Simulation summary

At the transition-state theory on optB88-vdW//r²SCAN+rVV10 (no better than guessing on published processes) level, the initial uptake of SiH2Cl2 with no inhibitor on bare Si0.5Ge0.5(100), with buckled dimers (p(2×2)) versus amorphous Al2O3 with 7.2 OH per nm² (P_prec = 10 Pa) (remark: r2SCAN+rVV10 missed its lab check on sticking probabilities; first steps on ideal surfaces, not a film's selectivity; one patch of a glass that a learned potential made; the limits are for a further step that takes 1 s or no time; the slab has a lower form; this approach missed its lab check on selectivity; uptake on Al2O3 may be too high; uptake on bare SiGe may be too low) shows a lower bound on the uptake rate ratio of bare SiGe to Al2O3 at 400 °C (in orders of magnitude) of -3.8, a lower bound on the uptake rate ratio of bare SiGe to Al2O3 at 500 °C (in orders of magnitude) of -5.1, a lower bound on the uptake rate ratio of bare SiGe to Al2O3 at 600 °C (in orders of magnitude) of -6.0, an upper bound on the difference in log10 uptake rate at 400 °C (bare SiGe minus Al2O3) of -2.8, an upper bound on the difference in log10 uptake rate at 500 °C (bare SiGe minus Al2O3) of -2.7 and an upper bound on the difference in log10 uptake rate at 600 °C (bare SiGe minus Al2O3) of -2.5.